First-principles data

Q: What does SCAN+rVV10 give for LiNd2O3H (Immm)?
A: The maximum local spin moment is 2.631 Bohr magnetons.

Q: What does BEEF-vdW give for the point defect Ge_{Ga} in TaRuRhGa (#119) (site fraction 1/8)?
A: The density of states within about 0.4 eV of the Fermi energy is 0.345 states/eV per atom.

Task: estimate the r2SCAN+SOC result for a (10-10)-oriented YCuZn surface (#189) (d_slab = 6.1 Å).
Answer: density of states within about 0.2 eV of the Fermi energy 0.888 states/eV per atom

Task: estimate the DFT-PBEsol result for Sc3Zn2Ga (#123).
Answer: B0 85 GPa

Q: What does PET-OMAD-S (machine-learned potential) give for La3B4 (Immm)?
A: The mean atomic volume is 19.3 A^3/atom.

Task: estimate the DFT-r2SCAN result for a (001)-oriented NiAu2 surface (#12) (d_slab = 20.1 Å) (remark: doubtful).
Answer: electron work function 4.90 eV

Q: What does DFT-PBEsol give for the neutral point defect K_{Pb} in KPbP (#186) (24-site supercell) (remark: doubtful: the moment doesn't fit the electron count, so bands are partly filled on this k-mesh)?
A: The M_tot per cell is 0.778 Bohr magnetons and the maximum local spin moment is 0.193 Bohr magnetons.

Q: What does DFT (LDA) give for a (110)-oriented Zr5Zn4Ga surface (#123) (d_slab = 6.5 Å)?
A: The density of states within about 0.2 eV of the Fermi energy is 1.024 states/eV per atom.

Task: estimate the DFT-PBEsol result for Cd3SSeTe (#44) (remark: doubtful: it relaxed to a cell whose proportions differ from the given one's by over 8%).
Answer: reciprocal of the direction-averaged inverse hole effective mass 0.146 m_0

Q: What does DFT-PBEsol give for Ge substituting for N in CsNO2 (P3121) (5.56% Ge)?
A: The computed widest band gap in the vicinity of the Fermi level is 1.497 eV and the computed electronic gap between occupied and empty levels is 0.663 eV.

Q: What does SevenNet-l3i5 (machine-learned potential) give for Fe4P2O11 (P-1) (remark: not the ground state)?
A: The G_Hill is 60.46 GPa, the Young's modulus E in the Hill approximation is 154.9 GPa, the ω_max(Γ) of the simulation cell is 1008 cm⁻¹, the polycrystalline Poisson's ratio ν (Hill average) is 0.281, the polycrystalline P-wave velocity is 6.987 km/s and the polycrystalline shear wave velocity is 3.857 km/s.

Task: estimate the CHGNet 0.3.0 (machine-learned potential) result for the (110) surface of TaMo (I4/mmm) (4.8 Å film).
Answer: surface energy 2.40 J m-2

Q: What does TPSS give for V4Ga2BC (#6)?
A: The computed electronic band gap is 0.00 eV.

Task: estimate the SevenNet-l3i5 (machine-learned potential) result for a (100)-oriented YAsO surface (#44) (d_slab = 7.8 Å).
Answer: surface energy 0.82 J m-2

Q: What does PET-OMat-S (machine-learned potential) give for a (100)-oriented BaMnPF surface (#129) (d_slab = 3.9 Å)?
A: The surface energy is 0.60 J m-2.

Task: estimate the MS-B86bl result for Cr substituting for Zr in rock-salt ZrN (Fm-3m) (12.5% Cr).
Answer: density of states within about 0.4 eV of the Fermi energy 0.386 states/eV per atom, spin polarization ratio near the Fermi energy 7.78 %, M_tot per cell 2.211 Bohr magnetons and maximum local spin moment 2.430 Bohr magnetons

Q: What does r2SCAN+D3(BJ) give for Sn substituting for V in NiV2Se6 (C2/m) (1 in 6)?
A: The unit-cell edge length a is 12.34 Å, the length of lattice vector b is 3.320 Å, the lattice parameter c is 10.15 Å, the average distance from the dopant site to its 7 nearest neighbors is 2.750 Å and the change in cell volume per atom is 4.296 %.

Task: estimate the DFT-r2SCAN result for the neutral point defect H_{i} in Ti10CuSb5 (#5) (32-site supercell).
Answer: density of states within about 0.4 eV of the Fermi energy 0.814 states/eV per atom

Q: What does DFT-HSE06 give for a (100) film of Sc2Te (about 8 Å thick, with hafnium in place of the outermost scandium)?
A: The electron work function is 3.74 eV.

Q: What does r2SCAN+D3(BJ)-ATM give for a (101)-oriented MgIn2Po4 surface (#121) (d_slab = 11.4 Å)?
A: The E_vac − E_VBM is 5.12 eV.

Q: What does r2SCAN+SOC give for the point defect Ir_{In} in rocksalt InAs (site fraction 1/16) (remark: doubtful)?
A: The ΔE_sub is -0.13 eV.

Task: estimate the r2SCAN+rVV10 result for O substituting for N in Hf3Zr2C4N (R-3m) (1 in 4).
Answer: density of states within about 0.4 eV of the Fermi energy 0.185 states/eV per atom

Task: estimate the BLYP result for the neutral point defect Vac_{Sb} in half-Heusler NiMnSb (#216) (24-site supercell, all Δμ = 0 relative to the elemental phases) (remark: doubtful: it includes the strain energy of another functional's geometry).
Answer: ΔEf 2.72 eV

Task: estimate the DFT-PBEsol result for the (100) surface of BaFeRhP2 (I-4m2) (3.8 Å film) (remark: doubtful).
Answer: spin polarization ratio near the Fermi energy -14.61 %